DFT results

r2SCAN gives SnMnAgS4 (space group Imma) a magnetization M of 0.0 μB/atom.

r²SCAN+U gives Ag2CoAlF7 (space group P-1) a magnetization M of 0.0 μB/atom.